PET-OMAD-S (machine-learned potential) predicts that Ta$_3$Nb$_2$C$_5$ (tantalum niobium carbide) [C2/m, No. 12] (+2% [010] uniaxial strain) has a strain energy per atom of 4.189 meV per atom and a uniaxial stress σ (positive in tension) of 6.304 GPa.
WC gives Hf2W2N5 [C2/m] a density of states within about 0.2 eV of the Fermi energy of 0.206 states/eV per atom.
B3LYP predicts that GeTiO$_4$ [F$\bar{4}$3m, No. 216] (-4.5% (001) biaxial strain) has a computed minimum direct band gap of 6.371 eV.
PBE predicts that AlB$_2$P$_3$ [P3m1, No. 156] (-0.5% [0001] uniaxial strain) has a strain energy per atom of 0.351 meV per atom and a uniaxial stress σ (positive in tension) of -1.498 GPa.